DFT results

conversion of adsorbed HCHO to adsorbed HCO plus adsorbed hydrogen on Ru(0001) covered beforehand by 1.3 hfac per nm², 1.59 nm² cell, hfac: hexafluoroacetylacetonate by RPBE//rev-vdW-DF2 => E_a from the adsorbed reactant 0.12 eV, reverse barrier referenced to the products adsorbed separately 0.48 eV
bond scission in adsorbed SiHSiH to give 2 SiH* on Rh(100) by rev-vdW-DF2 (remark: this method missed its lab check; an adsorbate has partly split) => E_a from the adsorbed reactant 1.12 eV
reaction Ir(Me-amd)(CO)2* → Ir(CO)2* + Me-amd* on Ir(111) precovered with 5.0 C2H5 per nm², 1.61 nm² cell, Me-amd: N,N'-dimethylacetamidinate by optB88-vdW//rev-vdW-DF2 (remark: the same calculation in rev-vdW-DF2 missed its lab check on clean surfaces' barriers; the barrier may be far too high, as the path may not begin at the reactant's lowest pose; the saddle has no imaginary mode on a rigid slab; the saddle is mainly another motion than the bond's breaking) => E_a from the adsorbed reactant 1.49 eV, E_TS relative to the gas-phase reactant 0.19 eV, transition-state energy relative to that on the clean surface, both referenced to the gas phase 3.22 eV